Q: What does HSE06 give for gallium-site iridium in cubic GaAs (charge 0, spin 1, about Cs symmetry, nucleus: Ir with 4 As at 2.38 to 2.41 Å, part of the defect and with the most spin) (remark: transition-metal guests' couplings missed their lab check; the ground state is unsure; much of the isotropic part may be the PAW potential's error; the PAW potential made test molecules' isotropic parts too large; the orbital term is left out, and may be large; the isotropic part lacks core polarization; in a test radical the isotropic part was over 25% off the all-electron value)?
A: The isotropic ¹⁹³Ir hyperfine coupling a is -36.3 MHz.